DFT results

compound; symmetry; case; theory; remark; E_vac − EF [eV]
TiNbRu2; -; slab cut parallel to the (110) plane, ~9 Å thick; DFT (PBEsol); -; 4.54
Hf5NbC6; C2/m; (010) surface, 14.7 Å film; DFT (PBE); -; 3.37
AuAg6; R-3, rhombohedral; (11-20) face, 3.8 Å slab; DFT (PBEsol); -; 4.53
VO2; -; slab cut parallel to the (100) plane, thickness ~11 Å, S replacing the outermost O atoms; DFT (PBEsol); -; 5.81
PdNiGe2; -; slab cut parallel to the (100) plane, around 9 Å in thickness, indices relative to the ordered structure's axes, outermost Ni exchanged for Ir; DFT (PBE); -; 4.60
IrNiSi2; Pmm2, orthorhombic; (1 1 0) face, 6.7 Å slab; DFT (PBE); -; 4.82
Zr2Si; I4/mcm, tetragonal; (1 0 1) face, 10.3 Å slab; DFT (PBEsol); -; 3.40
TiSnS2Se2; Pm; sheet, 2 layers; PBE+D3(BJ); doubtful; 5.92
HfPtSe3Te; Pm; sheet, 2 layers; PBE+D3(BJ); doubtful; 4.51
CoPtGeSi; Pmn2_1, orthorhombic; (1 0 0) face, 3.5 Å slab; DFT (r2SCAN); -; 4.80
HfTiC2; Pmmn, orthorhombic; (0 1 0) face, 6.8 Å slab; DFT (PBEsol); -; 4.07
Ni3In; Pm-3m, cubic; (1 1 1) face, 8.6 Å slab; RPBE; -; 4.23